Computed values

formula, system, theory, remark, Arrhenius activation energy of desorption of the gaseous product (250 °C) [eV], log10 of the rate constant of desorption of the gaseous product in s⁻¹ (250 °C)
amorphous HfO2 with 6.7 OH per nm², "reaction O-H* + HfI4 → O-HfI3* + HI at a full inhibitor layer of acetylacetone (enol) (bound by Hacac + OH* → C5H7O2* + H2O; 3.3 per nm²), less one molecule per cell,, 1.19 nm² cell, gas at 10 Pa", transition-state theory on optB88-vdW//r2SCAN+rVV10, not checked against measurements; one patch of a glass that a learned potential made; the separated products may be too high; with estimated vibrations, 0.45, 11.1